According to PET-OMAD-S+D3(BJ) (machine-learned potential), SnGe$_3$P$_4$ [C2/m, monoclinic] has a volume per atom of 21.3 Å^3/atom.

According to MS-B86bl, MnCdAl$_2$ [I4/mmm, tetragonal] (remark: doubtful: it includes the strain energy of another functional's geometry) has a formation energy of -0.02 eV per atom.

At the PET-MAD-S 1.6 (machine-learned potential) level, Ta (tantalum) [Im$\bar{3}$m, cubic] (shear strain of +2.25% between the [001] and [110] directions) shows a total energy per atom referenced to zero strain of 1.295 meV per atom and a shearing stress (τ) of 1.070 GPa.

According to PBEsol, NiZrO$_3$ [R$\bar{3}$, rhombohedral] (remark: doubtful) has a harmonic mean of the directional hole effective masses of 5.757 mₑ.

According to HSE06, WC-type zirconium monotelluride (+2.4% strain along [11$\bar{2}$0], no Poisson relaxation) has a theoretical band gap of 0.00 eV.

According to HSE06, Hf2Ge [I4/mcm] (+3% uniaxial strain along [110]) (remark: doubtful) has a total energy per atom referenced to zero strain of 11.03 meV per atom.

According to LDA, a 2D slab of HfZrS$_2$Te$_2$ has a vacuum work function of 5.29 eV.

At the HSE06 level, TiAuAg [I4mm] shows a formation energy of -0.22 eV per atom.

At the PBEsol level, CsInI3 [No. 148] (-1.5% biaxial strain in the (0001) plane) shows a total energy per atom referenced to zero strain of 1.776 meV per atom and an average in-plane stress (tensile positive) of -0.410 GPa.

At the HSE06 level, Al$_3$PAs$_2$ [P$\bar{3}$m1, trigonal] shows a formation energy of -0.31 eV per atom.

At the PBEsol level, NbPtCu$_4$ [F$\bar{4}$3m, cubic] ((001) biaxial strain, ε = +1.2%) shows a D(E) averaged from about 0.2 eV below to about 0.2 eV above E$_F$ of 0.605 states/eV per atom, a total energy per atom referenced to zero strain of 3.683 meV per atom and an average in-plane stress (tensile positive) of 3.913 GPa.

At the r2SCAN+rVV10 level, C$_4$H$_{12}$P$_{10}$S$_8$ [P$\bar{1}$, triclinic] (at 2 GPa) shows a m$_e$* of 1.24 mₑ.